Simulation summary

crystal  system  functional  remark  result
the aqueous cleavage of the Si-O bond of Si(CH3)(OH)2-OSiH3 (a cluster model of a low-k organosilicate) by HF2⁻  6 further explicit waters, etchant at 1 mol/L, associative path  r²SCAN-D4/SMD//B3LYP-D4  this method missed its lab check; the change with temperature is unreliable  log10 of the pseudo-first-order Eyring rate constant per bond in s⁻¹ at 80 °C and 1 mol/L etchant 2.6
the aqueous cleavage of the Si-Si bond of SiH2F-SiH3 (a cluster model of silicon) by F⁻  3 further explicit waters, etchant at 1 mol/L, associative path  ωB97M-V/SMD//B3LYP-D4  this method missed its lab check; the change with temperature is unreliable; rough, as its top isn't a saddle  log10 of the pseudo-first-order Eyring rate constant per bond in s⁻¹ at 80 °C and 1 mol/L etchant 3.2
H₃PO₄-assisted hydrolysis of the Si–N bond of SiF₂-NH in the SiF₂NH(SiH₂NH)₂ ring (a silicon nitride cluster model) in aqueous solution  3 extra explicit H2O, [etchant] = 1 M, associative pathway  PBE0-D3(BJ)/SMD//B3LYP-D4  this method missed its lab check; the change with temperature is unreliable; ωB97M-V's Si-N barriers are far below those from measured etch rates  log10 of the pseudo-first-order Eyring rate constant per bond in s⁻¹ at 80 °C and 1 mol/L etchant 2.2; log10 of the pseudo-first-order Eyring rate constant per bond in s⁻¹ at 160 °C and 1 mol/L etchant 3.9